DFT results

At the r2SCAN level, Ra2LaBiO6 in C2/m, no. 12 shows a shear modulus (Hill average) of 38.72 GPa, a Young's modulus (Hill average) of 104.3 GPa, a Poisson's ratio (Hill average) of 0.347, a longitudinal speed of sound in a polycrystal of 4.422 km/s and a transverse speed of sound in a polycrystal of 2.140 km/s.
At the r²SCAN+rVV10 level, magnesium metasilicate in Pmma, no. 51 (remark: doubtful: it includes the strain energy of another functional's geometry) shows an energy relative to the Cmcm structure of -105.7 meV/atom.
According to r2SCAN, NaIn3P2S2 in P-4m2, no. 115 has a volume of 26.4 Å³ per atom.
At the MACE-MPA-0 (machine-learned potential) level, Mg3Zn4O7 in R3m, no. 160 shows a shear modulus (Hill average) of 44.96 GPa, a Young's modulus (Hill average) of 120.3 GPa, an elastic constant C11 of 203.1 GPa, an elastic constant C12 of 92.92 GPa, an elastic constant C13 of 76.42 GPa and an elastic constant C33 of 215.8 GPa.
At the r²SCAN+rVV10 level, PbMg5Se6 in C2/m, no. 12 shows a calculated band gap of 2.13 eV.
According to MACE-MPA-0 (machine-learned potential), Ba2HfOS3 in Immm, no. 71 has a shear modulus (Hill average) of 26.69 GPa, a Young's modulus (Hill average) of 69.78 GPa, a Poisson's ratio (Hill average) of 0.307, a longitudinal speed of sound in a polycrystal of 4.177 km/s, a transverse speed of sound in a polycrystal of 2.204 km/s and an elastic Debye temperature of 252.9 K.
At the revTPSS level, Ba2CdH6 in P-3m1 shows a hole mass (harmonic mean over directions) of 0.642 m_e.
According to PBEsol, PtCu in P4/nmm, no. 129 (on the lattice of PtAu) has a density of states within about 0.2 eV of the Fermi level of 0.949 states/eV per atom, a mean Fermi velocity of 3.776 10⁵ m/s, a Drude plasma energy (mean over directions) of 5.867 eV, a Drude plasma energy (in the basal plane) of 6.558 eV, a resistivity times mean free path, ρλ (mean over directions) of 8.563 10⁻¹⁶ Ω m² and a resistivity times mean free path, ρλ (in the basal plane) of 7.006 10⁻¹⁶ Ω m².